First-principles data

Calculations on Ca4PdN2 in No. 63 with HSE06 yield a calculated largest energy gap near the Fermi level of 0.789 eV and a calculated gap between the highest occupied and lowest unoccupied levels of 0.789 eV. Calculations on Cl_Te (site 5 of 5) in La2Te5 in No. 11 (1 in 20) with rVV10 (remark: doubtful: it relaxed to a cell whose proportions differ from the given one's by over 8%) yield a DOS within ~0.4 eV of EF of 0.306 states/eV per atom.